Mg2ZrO4 (space group C2/m), temperature: 300 / Boltzmann equation in the hybrid HSE06 / average κ_L at 300 K (HSE06, BTE) 13.07 W/(m·K) / lowest principal lattice thermal conductivity (LTC) at 300 K from an HSE06 phonon BTE calculation 8.89 W/(m·K) / anisotropy factor κ_lat(max)/κ_lat(min) at T = 300 K from the BTE with the HSE06 hybrid functional 1.85 / mean ratio of phonon linewidth to phonon frequency at 300 K from the Boltzmann equation with HSE06 force constants 2.16 % / relative coherence contribution to the lattice thermal conductivity at 300 K (BTE, HSE06) 2.88 %
Tb3Ag3Ga8 (space group Immm) / r2SCAN meta-GGA / bulk modulus B 90 GPa
ilmenite-type zinc metagermanate / HSE06 with spin-orbit coupling where it matters, over all directions / electron effective mass 0.28 m0
Ti2VO4 (space group C2/c) / r2SCAN+U with independent particles and r2SCAN+U's gap, at long wavelengths / IPA birefringence Δn(0) in the static limit 0.186 / index of refraction n(λ → ∞) at the independent-particle level 2.59
Ca3PbS4 (space group R-3m) / r2SCAN+rVV10 / theoretical energy gap 2.47 eV
ZnSiAsP (space group I212121) / r2SCAN meta-GGA / ΔH_f -0.33 eV atom⁻¹
Li2MgSi (space group P-43m) / Boltzmann equation in r2SCAN / relative coherence contribution to the lattice thermal conductivity at 300 K (BTE, r2SCAN) 21.95 % / r2SCAN Boltzmann-transport lattice thermal conductivity anisotropy (highest/lowest direction) at 300 K 1.00 / r2SCAN BTE phonon thermal conductivity κ_ph in the direction of poorest heat conduction at 300 K 3.50 W/(m·K) / mean fractional phonon linewidth ⟨Γ/ω⟩ at T = 300 K from r²SCAN 4.1 % / κ_l,avg at T = 300 K (r²SCAN) 3.5 W/(m·K)
Cs2RuCl6 (caesium hexachlororuthenate(IV)) (space group Fm-3m) / r2SCAN meta-GGA / TDDFT absorption depth at 30.4 nm 105.4 nm / TDDFT absorption depth at 58.4 nm 8.5 nm / R(30.4 nm) from TDDFT 0.41 % / R(58.4 nm) from TDDFT 14.8 % / optical penetration depth at 30.4 nm divided by that at 58.4 nm 12.4
Na3Sr2TaO6 (space group Fddd), (103) surface / r2SCAN meta-GGA / surface energy σ 0.64 J m⁻²
ZrTi2O (space group Cmmm) / r2SCAN, harmonic / softest optical mode frequency at the Γ point (r2SCAN, negative for an unstable mode) 177 cm^-1 / highest q = 0 phonon frequency from the analytic part of the r2SCAN dynamical matrix 530 cm^-1 / r2SCAN minimum phonon frequency ω_min over cell-doubling modes (< 0 if imaginary) 104 cm^-1 / softest unstable phonon frequency calculated with the r2SCAN functional (negative, or 0 if there is none) 0 cm^-1 / highest lattice vibrational frequency from the r2SCAN meta-GGA 543 cm^-1 / avg. phonon freq. (DFT, r2SCAN) 274 cm^-1
TiReSi (space group P-62m) / r2SCAN meta-GGA / median-to-maximum ratio of the plasma frequencies along the three principal axes 0.54 / flat-surface absorptance averaged over the solar spectrum 46 % / visible light transmittance of a film 200 nm thick 0.00 % / −Re(ε)/Im(ε) at a wavelength of 555 nm 0.00 / power reflection coefficient at 555 nm 59 % / reflectance difference between polarizations at 555 nm 4 points
Mn5Co6Ga(001) slab (space group Cmmm) / r2SCAN meta-GGA / surface energy σ 2.14 J m⁻²